First-principles data

Calculations on trigonal Hf2TiC2N [P3m1] with PBEsol yield a heat of formation of -1.29 eV per atom.
With SevenNet-0 (machine-learned potential), we obtain for cubic Zr3V [Fm-3m] a heat of formation of 0.20 eV per atom.